Calculated properties

Al20Si4P15 (Pmma)
functional: DFT (r2SCAN)
formation energy: -0.5 eV/atom